DFT results

crystal & space group & case & method & average strain perpendicular to the loading direction [%] \\
\hline
HfZrTiS6 & P3m1, No. 156 & -1.5% uniaxial strain along [11-20] & rVV10 & 0.298 \\
1T-VSe$_2$ & No. 164 & uniaxially strained by -2% along [0001] & r2SCAN+D3(BJ) & 0.309 \\
InBSb$_2$ & No. 115 & uniaxially strained by +1.6% along [001] & GGA-PBEsol & -0.552 \\
TiSi$_2$C$_3$ & No. 119 & uniaxially strained by +0.75% along [001] & r²SCAN & -0.214 \\
AlB$_2$N$_2$P & No. 119 & uniaxially strained by +3% along [001] & r²SCAN & -0.716 \\
AgZn2GaSe4 & I-42m & +1.2% uniaxial strain along [110] & HSE & -0.382 \\
CoNi5 & P4/mmm & +1.6% uniaxial strain along [110] & r²SCAN & -0.588 \\
omega-phase Ti & - & uniaxially strained by -0.75% along [0001] & r²SCAN & 0.133 \\
Fr$_4$Na$_4$Te$_3$Se & No. 107 & uniaxially strained by +2% along [110] & HSE & -0.577 \\
tetragonal zircon BiVO4 & I41/amd & +3% uniaxial strain along [001] & r²SCAN & -1.024 \\
β-GaTe & - & uniaxially strained by -2.4% along [1$\bar{1}$00] & r2SCAN+D3(BJ) & 0.512 \\
Cd$_3$Zn$_2$Te$_5$ & No. 160 & uniaxially strained by +1.5% along [11$\bar{2}$0] & HSE & -0.455 \\
YSc$_2$InN$_4$ & No. 139 & uniaxially strained by +2% along [110] & r²SCAN & -0.424 \\
RaSrSTe & No. 160 & uniaxially strained by +3% along [0001] & r²SCAN & -0.897 \\
KLaS2 & R-3m & -3% uniaxial strain along [1-100] & r²SCAN & 0.861 \\
delafossite CuAlO$_2$ & No. 166 & uniaxially strained by -1% along [0001] & r²SCAN & 0.237 \\